Calculated properties

C16H38Br2N2O2 in P-1 was studied in HSE06, where its computed band gap equals 6.5 eV. Within r2SCAN, Ir1 Mg2 Ni3 Si4 in P-4m2 is found to have a CIELAB lightness of 81, a CIELAB a* (+ red, − green) of -5, a b* value of 1 and a C* (CIELAB color) of 5. Ca2NF in R-3m was studied in r2SCAN, where its DOS effective mass m_d* of the conduction band equals 0.49 m₀, its conduction band effective density of states N_c at 300 K equals 8.5e+18 per cm³, its energy separation to the next conduction band equals 2.53 eV, its hole effective mass equals 6.3 m₀, its DOS effective mass m*_DOS (holes) equals 31 m₀ and its effective density of states at the valence band edge at 300 K equals 4.3e+21 per cm³. Within r2SCAN+rVV10, Hf1 S4 Sb1 in C2/m is found to have a stiffness coefficient c11 of 37.5 GPa, a stiffness coefficient c12 of 11.8 GPa, a stiffness coefficient c13 of 33.0 GPa, a stiffness coefficient c22 of 123 GPa, a stiffness coefficient c23 of 31.9 GPa and a stiffness coefficient c33 of 91.2 GPa.